First-principles data

At the transition-state theory on optB88-vdW//r²SCAN+rVV10 level, the reaction [C7H8N]* + HfCl4 → Cl* + [C7H8N]HfCl3 at a full inhibitor layer of p-toluidine (bound by toluidine + OH* → C7H8N* + H2O; 4.2 per nm²) on amorphous HfO2 surface with an OH density of 6.7 nm⁻² (lateral cell area 1.19 nm², under 10 Pa of gas) (remark: not checked against measurements; one patch of a glass that a learned potential made; with estimated vibrations) shows an Arrhenius-form activation energy for release of the gaseous product from the surface at 250 °C of 0.91 eV and a log10 of the desorption rate constant of the gaseous product in s⁻¹ at 250 °C of 11.3.